Calculated properties

Formula; Symmetry; System; Functional; Result
Si5C; Imm2, orthorhombic; external pressure of 1.5 GPa; GFN1-xTB (tight binding); volume per atom 17.5 Å^3/atom
Sc3AlO6; P-3m1, trigonal; -; DFT-HSE06; "crystal density 3.676 g/cm^3; mean distance to the closest neighbouring atom 2.037 Å; lattice parameter a 3.325 Å; c-axis length 12.17 Å; ⟨d_NN⟩ (Al site, 6-fold coordination) 2.103 Å"